{"formula": "a-InGaZnO₄", "case": "Zn atom (bonded to 4 O; 3.39 Å from the defect) at interstitial H (charge +1; as a hydroxyl; nearest metals Ga at 2.4 Å, Zn at 2.6 Å, Ga at 2.6 Å, Ga at 3.1 Å and Zn at 3.1 Å)", "xc": "LAK on r2SCAN geometries", "remark": "such values missed their lab check; a learned potential made the glass; the sign means little, as η is near 1", "⁶⁷Zn NMR quadrupolar coupling parameter C_Q [MHz]": 35.5}
{"formula": "amorphous ternary oxide containing indium and zinc in a mole ratio of 1 to 3", "case": "Zn atom (bonded to 4 O; 3.34 Å from the defect) at an O vacancy (charge 0; the missing O was bonded to 2 In and 2 Zn; nearest metals Zn at 1.5 Å, In at 1.9 Å, In at 2.4 Å, Zn at 2.6 Å and Zn at 3.0 Å)", "xc": "HSE06 on r2SCAN geometries", "remark": "such values missed their lab check; a learned potential made the glass; it may ionize in a larger cell; includes a lasting rearrangement of the glass", "⁶⁷Zn NMR quadrupolar coupling parameter C_Q [MHz]": 22.0}